formula & space group & case & method & remark & result \\
\hline
NbSnO4 & R-3m & - & SevenNet-l3i5 (machine-learned potential) & - & E$_{form}$ -1.88 eV/atom \\
rhombohedral Mn$_{2}$Te$_{3}$ & R$\bar{3}$c, no. 167 & biaxially strained by +0.8% in the (0001) plane & MACE-MPA-0 (machine-learned potential) & - & strain energy 0.532 meV per atom; average in-plane normal stress (+ tensile, − compressive) 0.415 GPa \\
tetragonal Ba$_{2}$PbSnO$_{6}$ & P4/mmm, no. 123 & - & PBE & doubtful & density of states within about 0.2 eV of the Fermi energy 0.055 states/eV per atom \\
NbO2 & I41/amd & - & TPSS & - & density of states within about 0.2 eV of the Fermi energy 0.241 states/eV per atom \\